Crystal  Symmetry  System  Theory  QTAIM charge of Cd in the ground-state configuration [e]  Magnetic moment of Cd in the lowest-energy state [μ_B]  Ground-state relaxation volume [Å^3]  Closest Cd-C contact in the lowest-energy structure [angstrom]  Closest Cd-Nb contact in the lowest-energy structure [angstrom]
NbC  Fm-3m, cubic  Cd interstitial migration  DFT (r2SCAN)  -0.29  0  23.2  2.20  2.50